Computed values

| Formula | Space group | Functional | Real permittivity ε′ at 633 nm | Absorptive part ε2 of the complex permittivity for 633 nm light |
|---|---|---|---|---|
| Au3MgCa2 | No. 164 | r2SCAN | -12 | 8.7 |
| PtRu2Nb | No. 123 | r2SCAN | 12 | 45 |
| Pt6Y2Ge | No. 164 | r2SCAN | 2.4 | 22 |
| Cu2Mg4La | No. 65 | r2SCAN | -14 | 15 |